Computed values

Within r2SCAN on r2SCAN+rVV10 geometries, an O atom (in Cl2HOZr; bonded to H and Zr; donating an H bond to O) of the adsorbed product of the step O-ZrCl3* + H2O → O-ZrCl2(OH)* + HCl (earlier: ZrCl4 binds at O-H and loses Cl as HCl) on low-cristobalite SiO₂ (101) facet terminated by single silanols at 4.9/nm² (coverage 0.61 per nm²) (remark: the product may have lower forms) is found to have a Bader charge of O (ground state) of -1.26 e, a Bader charge of O (with the core hole, counting its charge) of -0.95 e and an adsorbate's gain of Bader electrons with the core hole (which overstates the charge transfer) of 0.16.